Calculated properties

| compound | theory | shortest Ti–N bond length between adsorbate and surface [Å] | minimum Ti(ads)-Ti(surf) bond distance [Å] | shortest N–Ti bond length between adsorbate and surface [Å] | r_max(Ti–N), adsorbate-internal bonds [Å] | length of the C–N bond in the adsorbed state [Å] | r_max(Ti–C), adsorbate-internal bonds [Å] |
|---|---|---|---|---|---|---|---|
| Ti(HN(CH3)2)(NH2)Cp adsorbed on N/Ti-terminated TiN(100) | rev-vdW-DF2 | 2.03 | 2.95 | 2.20 | 2.37 | 1.48 | 2.42 |